| Crystal | Space group | Functional | Elastic constant C$_{15}$ [GPa] |
|---|---|---|---|
| BaCa$_2$MgO$_8$Si$_2$ | P$\bar{3}$, no. 147 | r²SCAN | -7.2 |